Computed values

A sulfur atom occupying a fluorine lattice site in Y(CN₂)F in P2₁/m, monoclinic (at the chemical potentials of the host's decomposition phases) was studied in r2SCAN with HSE06 band edges, where its defect formation energy at mid-gap equals 2.23 eV.
Within r2SCAN with HSE06 band edges, O vacancy in RbZn4(BO3)3 in P2/c (site 4g at 0.04 0.25 0.89, in the growth that favours it most) (remark: further charges may be stable) is found to have a defect formation energy at mid-gap of 1.79 eV.
Interstitial Ag in AgBiS2 in R-3m (in the growth that favours it most) was studied in r2SCAN with HSE06 band edges, where its defect formation energy at mid-gap equals 0.71 eV.
An aluminum atom occupying a magnesium lattice site in MgSnP₂ in I4̄2d, tetragonal (growth conditions giving the lowest defect formation energy) was studied in r2SCAN with HSE06 band edges, where its defect formation energy at mid-gap equals 0.25 eV.